When Ti5VAlC3 (R3m, rhombohedral) is calculated with DFT (r2SCAN), the density of states N(E) averaged over approximately E_F ± 0.2 eV is 0.521 states/eV per atom, the spin polarisation near the Fermi level is 48.01 % and the maximum atom-resolved spin moment is 1.322 μB.

When CrV2Te4 (C2/m) is calculated with DFT (PBEsol), the density of states N(E) averaged over approximately E_F ± 0.2 eV is 0.668 states/eV per atom, the spin polarisation near the Fermi level is 12.39 % and the maximum atom-resolved spin moment is 2.724 μB.

We ran DFT (PBEsol) on Ti2WAl2 (C2/m, monoclinic) (at 15 GPa) and found that its density of states N(E) averaged over approximately E_F ± 0.2 eV is 0.643 states/eV per atom.

When SrPtZn4 (P-6m2, hexagonal) is calculated with TM, the density of states N(E) averaged over approximately E_F ± 0.2 eV is 0.526 states/eV per atom.

When HfTa3V4 (P4/mmm) (on the lattice of HfTa3Mo4) is calculated with BLYP, the density of states N(E) averaged over approximately E_F ± 0.2 eV is 1.921 states/eV per atom.

When Ag2CuSbTe4 (I-4, tetragonal) is calculated with EV93, the density of states N(E) averaged over approximately E_F ± 0.2 eV is 0.173 states/eV per atom.

When Pt5Ag (P-62m, hexagonal) is calculated with MN12-L, the density of states N(E) averaged over approximately E_F ± 0.2 eV is 1.494 states/eV per atom.

We ran DFT (PBEsol) on MnRu3Ge4 (R3) and found that its density of states N(E) averaged over approximately E_F ± 0.2 eV is 0.718 states/eV per atom, its spin polarisation near the Fermi level is 3.81 % and its maximum atom-resolved spin moment is 2.420 μB.

We ran DFT (r2SCAN) on CoNi2InSb (P3m1, trigonal) and found that its density of states N(E) averaged over approximately E_F ± 0.2 eV is 0.731 states/eV per atom, its modulus of rigidity (Hill average) is 56.07 GPa, its Hill-averaged Young's modulus is 148.7 GPa, its stiffness matrix element C11 is 234.3 GPa, its stiffness matrix element C12 is 146.1 GPa and its stiffness matrix element C13 is 72.30 GPa.

We ran HISS on PdAg4Zn4 (I4/mmm, tetragonal) and found that its density of states N(E) averaged over approximately E_F ± 0.2 eV is 0.256 states/eV per atom.

When Ca5Au4In (P4/mmm, tetragonal) is calculated with LAK, the density of states N(E) averaged over approximately E_F ± 0.2 eV is 0.604 states/eV per atom.

When In3Ga2AsSb4 (R3m, rhombohedral) is calculated with WC, the density of states N(E) averaged over approximately E_F ± 0.2 eV is 0.041 states/eV per atom.